{"compound": "InBi", "space_group": "F-43m", "system": "(110) surface, 14.2 Å film", "method": "GGA-PBEsol", "surface energy [J/m2]": 0.33}
{"compound": "FeB-type YNi (010) surface", "space_group": "Pnma", "system": "film thickness 4.1 Å", "method": "GGA-PBEsol", "surface energy [J/m2]": 1.37}